Computed values

Compound, Space group, Case, Theory, Remark, Strain normal to the (0001) plane [%]
trigonal Mo2STe3, No. 164, "(0001) biaxial strain, ε = -1.5%", rev-vdW-DF2, -, 0.693
rhombohedral Bi2RuFeO6, No. 146, "(0001) biaxial strain, ε = +2.4%", DFT-PBE, not the ground state, -3.412
trigonal Ga4TeSeS2, No. 156, "(0001) biaxial strain, ε = +0.8%", PBE+D3(BJ), -, -0.536
hexagonal Ti3P2S3, No. 189, "(0001) biaxial strain, ε = -1.5%", DFT-PBE, -, 0.924
rhombohedral InGa3O6, No. 146, "(0001) biaxial strain, ε = -1.6%", DFT-PBEsol, -, 1.350
rhombohedral Ti4C3N, No. 166, "(0001) biaxial strain, ε = +2.4%", DFT-PBEsol, -, -1.196
paraelectric LiNbO3, -, "(0001) biaxial strain, ε = -1.5%", DFT-PBEsol, -, 1.171
Mn2NiAuSb2, R3m, +0.5% biaxial strain in the (0001) plane, DFT-PBE, -, -0.455
trigonal HfSnS4, No. 164, "(0001) biaxial strain, ε = -0.8%", PBE+D3(BJ), -, 0.422
C14 ScFe2, -, "(0001) biaxial strain, ε = +1%", DFT-PBEsol, -, -0.622
trigonal Mg2ZnO3, No. 164, "(0001) biaxial strain, ε = +0.75%", DFT-PBEsol, -, -0.402
WMoS3Se, P3m1, +1.6% biaxial strain in the (0001) plane, PBE+D3(BJ), -, -0.537
rhombohedral MgCdSnGeO6, No. 146, "(0001) biaxial strain, ε = -1.5%", DFT-r2SCAN, -, 1.239
rhombohedral ScGa2AlO6, No. 146, "(0001) biaxial strain, ε = +3%", DFT-PBE, -, -2.053
Mn2P2S3Se3, R3, +3% biaxial strain in the (0001) plane, rev-vdW-DF2, -, -1.638
rhombohedral TaNb3Co8, No. 160, "(0001) biaxial strain, ε = +1.5%", DFT-PBEsol, -, -0.988
4H-SiC, No. 186, "(0001) biaxial strain, ε = +2.25%", DFT (LDA), -, -0.450
trigonal Si3C, No. 156, "(0001) biaxial strain, ε = +1.6%", DFT-r2SCAN, -, -0.461
trigonal CdZnSeTe, No. 156, "(0001) biaxial strain, ε = +1%", DFT-PBEsol, -, -0.689
WNbCSi, R3m, +2.4% biaxial strain in the (0001) plane, DFT-r2SCAN, -, -3.063
trigonal WMoTe4, No. 164, "(0001) biaxial strain, ε = +0.75%", rev-vdW-DF2, -, -0.375
rhombohedral K2CdSe2O6, No. 166, "(0001) biaxial strain, ε = -1%", DFT-PBE, -, 0.701
rhombohedral NiFe, No. 166, "(0001) biaxial strain, ε = +0.5%", DFT-PBEsol, -, -0.256
trigonal TaWN2, No. 156, "(0001) biaxial strain, ε = -0.8%", DFT-PBE, -, 0.687
trigonal Hf2Zr3S7Se3, No. 156, "(0001) biaxial strain, ε = +1.5%", rev-vdW-DF2, -, -0.694
trigonal InGaSSe, No. 156, "(0001) biaxial strain, ε = -1.5%", PBE+D3(BJ), -, 1.036
In3AlAs4, R3m, -0.75% biaxial strain in the (0001) plane, DFT-PBE, -, 0.446
WC-type MoP, -, "(0001) biaxial strain, ε = -3%", DFT-PBEsol, -, 2.105
α-GeTe, No. 160, "(0001) biaxial strain, ε = +1.6%", DFT-PBEsol, -, -1.432
rhombohedral CdZnAsI, No. 160, "(0001) biaxial strain, ε = -2%", DFT-PBEsol, -, 1.443
trigonal HfTiS4, No. 164, "(0001) biaxial strain, ε = +1%", PBE+D3(BJ), -, -0.384
trigonal ZrSnSe4, No. 164, "(0001) biaxial strain, ε = +1.2%", PBE+D3(BJ), -, -0.844